Simulation summary

We ran r2SCAN on rock-salt RbH (Fm-3m) and found that its r2SCAN electronic dielectric constant is 2.64.
When orthorhombic strontium hafnate (Pnma) is calculated with r2SCAN, the r2SCAN electronic dielectric constant is 4.08.
When HgKCsGe (Ama2) is calculated with r2SCAN, the r2SCAN electronic dielectric constant is 10.21.
When GaCd₂CuTe₄ (I4̄) is calculated with r2SCAN, the r2SCAN electronic dielectric constant is 9.39.
When ordered In₀.₄Al₀.₆As (Imm2) is calculated with r2SCAN, the r2SCAN electronic dielectric constant is 9.45.
When In₄LaCsI₈ (P1) is calculated with r2SCAN, the r2SCAN electronic dielectric constant is 5.68.
We ran r2SCAN on CaAs₂O₆ (P6₃/mcm) and found that its r2SCAN electronic dielectric constant is 3.33.
We ran r2SCAN on PtSnS (Pca21) and found that its r2SCAN electronic dielectric constant is 16.74.
When NaLi₂Al₃N₁₂ (Pmn2₁) is calculated with r2SCAN, the r2SCAN electronic dielectric constant is 3.20.
We ran r2SCAN on ZnLa₂BaO₅ (I4/mcm) and found that its r2SCAN electronic dielectric constant is 4.45.
We ran r2SCAN on C2H4B7N7 (Pm) and found that its r2SCAN electronic dielectric constant is 3.58.
When Ir₂CdSe₄ (Fd3̄m) is calculated with r2SCAN, the r2SCAN electronic dielectric constant is 12.15.
When Cs8Zn3BeTi4O16 (P1) is calculated with r2SCAN, the r2SCAN electronic dielectric constant is 3.43.
We ran r2SCAN on MgBeSiO4 (Pnma) and found that its r2SCAN electronic dielectric constant is 2.91.
When AlC2P (P-4m2) is calculated with r2SCAN, the r2SCAN electronic dielectric constant is 6.81.
We ran r2SCAN on Bi₂O₃ (bismuth oxide) (P4̄2₁c) and found that its r2SCAN electronic dielectric constant is 5.71.